Calculated properties

MnFe2Ni3 (space group No. 123), (001) in-plane biaxial strain of -1% by DFT (LDA) -> net moment 0.96 μB per atom